Simulation summary

Q: What does r²SCAN on r²SCAN+rVV10 geometries give for a C atom (bonded to 3 H and C) of intact adsorbed EtI on Co(0001) (clean surface) (at a coverage of 1.19/nm²) (remark: at best metastable, as a reacted form is lower)?
A: The ground-state partial charge on C from Bader analysis is 0.03 e.

Task: estimate the r²SCAN on r²SCAN+rVV10 geometries result for a C atom (bonded to H, N and C; one of 2 alike) of intact adsorbed pyridine on bare Cu2O(111) (coverage 0.81 per nm²) (remark: another termination may be more stable; the surface is metastable, as it has a lower form; includes a rearrangement of the slab).
Answer: ground-state partial charge on C from Bader analysis 0.45 e and range of initial-state C 1s core-level shifts among like atoms (max − min) 0.07 eV

Task: estimate the r²SCAN on r²SCAN+rVV10 geometries result for a C atom (bonded to H and 2 C; one of 5 alike) of intact adsorbed aniline on hydroxylated h-La2O3(0001) with 10.0 OH nm⁻² (at a coverage of 0.83/nm²) (remark: one of several forms of this termination; the surface is metastable, as it has a lower form; a bond of the surface opens; a little less sure, as it converged slowly).
Answer: net Bader charge of the core-ionized carbon atom, core-hole charge included -1.25 e and Bader electrons gained by the adsorbate upon core-hole creation (overestimates the charge transfer) 0.12

Q: What does r²SCAN on r²SCAN+rVV10 geometries give for a C atom (bonded to H, C and Co, and to 2 Rh of the surface) of intact adsorbed dicobalt hexacarbonyl tert-butylacetylene on Rh(111) (clean surface) (at a coverage of 1.01/nm²) (remark: partly dissociated, with a bond stretched by over 18%; at best metastable, as a reacted form is lower)?
A: The ground-state partial charge on C from Bader analysis is -0.37 e, the net Bader charge of the core-ionized carbon atom, core-hole charge included is -1.14 e and the Bader electrons gained by the adsorbate upon core-hole creation (overestimates the charge transfer) is 1.08.

Task: estimate the r2SCAN result for an added C atom (bonded to 5 Ti at 2.08 to 2.17 Å; in the electrode's outer plane) at C on N's site (in the electrode's outer plane) in a stack of TiN(001)/m-ZrO2(010)/TiN(001) (+5.5 O/nm²) (remark: one small model of the interface).
Answer: Bader partial charge q of carbon (ground state) -1.71 e

Task: estimate the r²SCAN on r²SCAN+rVV10 geometries result for a C atom (in C4H10Al; bonded to 3 H and C; one of 2 alike) of the adsorbed product of the step AlEt3 → AlEt2* + Et* on bare TiN(100) (coverage 0.86 per nm²) (remark: the product may have lower forms).
Answer: ground-state partial charge on C from Bader analysis 0.05 e and range of initial-state C 1s core-level shifts among like atoms (max − min) 0.10 eV

Task: estimate the r²SCAN on r²SCAN+rVV10 geometries result for a C atom (bonded to 3 H and C) of intact adsorbed AlMe2(OiPr) on fluorinated monoclinic HfO2(-111), with 18.3 F per nm² (coverage 0.76 per nm²) (remark: the surface is metastable, as it has a lower form; a bond of the surface opens).
Answer: ground-state partial charge on C from Bader analysis 0.04 e, net Bader charge of the core-ionized carbon atom, core-hole charge included -1.11 e and Bader electrons gained by the adsorbate upon core-hole creation (overestimates the charge transfer) 0.11

Q: What does r²SCAN on r²SCAN+rVV10 geometries give for a C atom (in C11H19O2; bonded to H and 2 C) of reacted 2,2,6,6-tetramethyl-3,5-heptanedione (enol) (split into C11H19O2 (on Zr) and H (on O)) on hydroxylated monoclinic ZrO2(-111), with 4.5 bridging OH per nm² (coverage 0.56 per nm²) (remark: other products may be lower)?
A: The ground-state partial charge on C from Bader analysis is -0.05 e, the net Bader charge of the core-ionized carbon atom, core-hole charge included is -1.26 e and the Bader electrons gained by the adsorbate upon core-hole creation (overestimates the charge transfer) is 0.15.